Simulation summary

C on Si's site next to interstitial Li in alpha-quartz SiO2 in P3221 (in its lowest form at each charge) was studied in DFT-HSE06 (remark: not checked against measurements), where its (+/0) thermodynamic transition level above the valence band edge equals 5.50 eV, its ∂(ε(+1/0) − E_VBM)/∂P equals 203 meV/GPa and its pressure coefficient of the depth of the (+1/0) charge transition level below the conduction band edge equals -98 meV/GPa.
Within DD-RSH-CAM, the Br_O defect in α-MoO3 (Wyckoff position 4c, coordinated by 1 Mo at an average distance of 1.67 Å) (remark: a lower state may be missing; the carriers may be the host's own; a charge may not be stable; this method missed its lab check) is found to have a (+/0) thermodynamic transition level above the valence band edge of 2.91 eV and a donor ionization energy (+/0) of 1.75 eV.
Within PBEsol on r2SCAN geometries, an extra Au atom in amorphous HfO2 (mean over cells' lowest sites) (remark: not checked against measurements; a learned potential made the glass; this method may prefer other sites) is found to have a (3+/+) thermodynamic transition level above the valence band edge of 0.49 eV and a (+/−) thermodynamic transition level above the valence band edge of 2.14 eV.
Li on Ga's site next to Mg on Ga's site in wurtzite GaN in P63mc (net spin 1 μB at charge -2 and 0 μB at charge -3) was studied in HISS (remark: the pair isn't bound at some charges; this method missed its lab check), where its (2−/3−) thermodynamic transition level above the valence band edge equals 2.44 eV and its (2−/3−) thermodynamic transition level below the conduction band edge equals 1.62 eV.
Within dielectric-dependent range-separated hybrid r2SCAN, free-standing GaSe monolayer with an Sb adatom (remark: the same atoms are lower as another defect; such values missed their lab check) is found to have an acceptor ionization energy (0/−) of 3.26 eV, a (0/−) thermodynamic transition level below the conduction band edge of 0.48 eV and a (0/-1) transition level referenced to vacuum of -3.53 eV.
Within DFT-HSE06, the Sb_Mg defect in MgSe4Zn3 in #215 (ordered alloy) (remark: the host's gap may be too narrow) is found to have a (2+/+) thermodynamic transition level above the valence band edge of 0.60 eV, a (2+/+) thermodynamic transition level below the conduction band edge of 2.04 eV, a (+/0) thermodynamic transition level above the valence band edge of 2.07 eV and a donor ionization energy (+/0) of 0.57 eV.
The Au_Si-S_Si associate in diamond cubic Si (most stable geometry for each charge state) was studied in DD-r2SCAN (remark: the spin is unsure), where its (+/0) thermodynamic transition level above the valence band edge equals 0.52 eV, its ∂(ε(+1/0) − E_VBM)/∂P equals -3 meV/GPa and its pressure coefficient of the depth of the (+1/0) charge transition level below the conduction band edge equals -14 meV/GPa.
Se on O's site in bixbyite In2O3 in Ia-3 (net spin 1 μB at charge +1 and 0 μB at charge 0) was studied in HISS (remark: one charge is never the lowest (negative U); this method missed its lab check), where its (+/0) thermodynamic transition level above the valence band edge equals 1.74 eV and its donor ionization energy (+/0) equals 1.81 eV.
Within DFT-HSE06, the Mn_i defect in As2Se3 in #12 (remark: a lower state may be missing; less sure for a partly filled d or f shell; this method missed its lab check) is found to have a (2+/−) thermodynamic transition level above the valence band edge of 0.87 eV and a (2+/−) thermodynamic transition level below the conduction band edge of 0.15 eV.
The N_O-Ta_Hf associate in ferroelectric orthorhombic HfO2 (most stable geometry for each charge state) was studied in DFT-HSE06 (remark: its two charges lie on unlike sites or axes; not checked against measurements), where its (+/0) thermodynamic transition level above the valence band edge equals 1.61 eV, its ∂(ε(+1/0) − E_VBM)/∂P equals 0 meV/GPa and its pressure coefficient of the depth of the (+1/0) charge transition level below the conduction band edge equals 8 meV/GPa.
The Cu_Zr defect in baddeleyite (O2Zr) (total magnetization (μB): 0 for q = -1, 1 for q = -2) was studied in DFT-HSE06 (remark: the spin is unsure), where its (−/2−) thermodynamic transition level above the valence band edge equals 1.41 eV and its (−/2−) thermodynamic transition level below the conduction band edge equals 3.88 eV.
The N_O-W_Hf associate in HfO4Zr in #7 (alloy with ordered site occupancies, energetically preferred defect structure taken separately for each charge) was studied in DFT-r2SCAN (remark: not checked against measurements), where its (+/0) thermodynamic transition level above the valence band edge equals 3.03 eV, its ∂(ε(+1/0) − E_VBM)/∂P equals 27 meV/GPa and its pressure coefficient of the depth of the (+1/0) charge transition level below the conduction band edge equals -14 meV/GPa.
Within DD-PBE0 on r2SCAN geometries, Ti interstitial in a-Al2O3 (averaged over the lowest-energy site in each cell) (remark: not checked against measurements; a learned potential made the glass; charge or spin leaves the guest in some cells; an electronic state is unsure) is found to have a (2+/+) thermodynamic transition level above the valence band edge of 5.58 eV and a (+/0) thermodynamic transition level above the valence band edge of 5.76 eV.
The Cu_i defect in zeta-Nb2O5 was studied in DFT-HSE06 (remark: a lower state may be missing; a less sure level; less sure for a partly filled d or f shell; a charge may not be stable; the carriers may be the host's own; the host's gap is unsure; this method missed its lab check), where its (4+/3+) thermodynamic transition level above the valence band edge equals 0.16 eV.
Lu on Mo's site in free-standing monolayer 2H-MoS2 was studied in rev-vdW-DF2 (remark: such values missed their lab check), where its (+/0) thermodynamic transition level above the valence band edge equals -0.15 eV, its donor ionization energy (+/0) equals 1.88 eV, its (+1/0) transition level referenced to vacuum equals -6.31 eV, its acceptor ionization energy (0/−) equals 0.67 eV, its (0/−) thermodynamic transition level below the conduction band edge equals 1.06 eV and its (0/-1) transition level referenced to vacuum equals -5.49 eV.
Within DD-RSH-CAM, the W_i defect in cristobalite-like GeSe2 in #122 (remark: a lower state may be missing; spin-orbit coupling matters here, and is left out; less sure for a partly filled d or f shell; a charge may not be stable; this method missed its lab check) is found to have a (+/0) thermodynamic transition level above the valence band edge of 1.81 eV, a donor ionization energy (+/0) of 1.05 eV, an acceptor ionization energy (0/−) of 1.99 eV and a (0/−) thermodynamic transition level below the conduction band edge of 0.86 eV.